Computed values

(22-41) twin plane in WC-type WC | r2SCAN meta-GGA | radius of the largest interstitial hole, to the nearest nucleus: 2.08 Å
a free-standing (001) film of 6 cation layers cut from polar orthorhombic (Pca21) ZrO2, polar axis c, with 1 HF taken up on each face per 27 Å² cell, faces named by its polarization as cut | LDA on r2SCAN+rVV10 geometries (remark: not checked against measurements) | energy of the crystal that it was cut from relative to the bulk monoclinic (P21/c) phase: 40.1 meV per cation
an adlayer of atomic Br on Al-terminated Al3Ta(110), 1.4 nm² cell | r2SCAN+rVV10//rev-vdW-DF2 (remark: not checked against measurements; the surface itself rearranges; may be far too high, as forms that rebuild the surface were set aside) | mean formation energy per adsorbate (7.9 per nm², against Br2(g)): -2.02 eV | mean formation energy per adsorbate (8.6 per nm², against Br2(g)): -1.93 eV | mean formation energy per adsorbate (10.0 per nm², against Br2(g)): -1.76 eV
bare Mo(110), reaction C5H14NSi* + H2O → SiMe3(NMe2) + OH* at a full inhibitor layer of (dimethylamino)trimethylsilane (bound by SiMe3(NMe2) → SiC5H14N* + ½ H2; 2.0 per nm²), 1.54 nm² cell | r2SCAN+rVV10 (remark: this method missed its lab check on layers' densities and losses) | transition-state energy (relative to the separated reactants): 0.18 eV | reaction energy (from the separated reactants to the adsorbed products): -0.75 eV | reaction energy (from the separated reactants to the separated products): 0.45 eV | reaction energy (from the separated reactants to the separated products, with the surface annealed): -0.12 eV | desorption energy of the gaseous product: 1.20 eV
reaction Ru(chd)* → Ru(cyclo[CH2CHCHCHCHCH])* + H* on Ru(0001), chd: 1,3-cyclohexadiene | optB88-vdW//rev-vdW-DF2 (remark: the same calculation in rev-vdW-DF2 missed its lab check; the barrier may be too low, as DFT didn't follow the whole path) | activation barrier from the adsorbed reactant: 0.62 eV
interstitial O2 molecule in a-InGaO with In:Ga = 2:1, for EF at the CB minimum and a reservoir of O2 gas, at the edge of a void where it settles at charge 0 as triplet O2 with a 2.62 Å O–In bond, the remaining O having zero metal coordination | r2SCAN meta-GGA (remark: a learned potential made the glass; not checked against measurements, and a related check on crystals missed; without dispersion; one site in one model) | formation energy (charge 0): 1.11 eV | formation energy (charge -1): 0.72 eV | formation energy (charge -2): 0.66 eV
InGaZnO4 quenched into the amorphous state at 3 K ps⁻¹, O atom (bonded to 4 In; to 4 In and 1 Zn without the defect; 2.63 Å from the defect) at an O vacancy holding two H (charge 0; as two H on metals; the missing O was bonded to 2 In and 1 Ga; nearest metals Ga at 1.9 Å, In at 2.0 Å, In at 2.5 Å, Zn at 3.1 Å and Ga at 3.4 Å) | LAK on r2SCAN geometries (remark: such values missed their lab check; a learned potential made the glass) | quadrupole coupling C_Q of ¹⁷O: 2.84 MHz
amorphous ZrO2 between TiN(001) electrodes, Zr atom (bonded to 7 O at 2.06 to 2.43 Å and 1 N at 2.82 Å; 2.9 Å into the amorphous ZrO2 from the electrode's outer plane) in a stack | r2SCAN ΔSCF (remark: atoms' shifts narrowly missed their lab check; one small model of the interface; the stack has a lower, rebuilt form; a final state screened by an electron from the metal, up to 1 eV under the poorly screened one; the oxide's binding energies are probably too high) | difference of the Zr 3d binding energy from that of gaseous ZrF4 (the solid's counted from the Fermi level, and the gas's from the vacuum level): -8.41 eV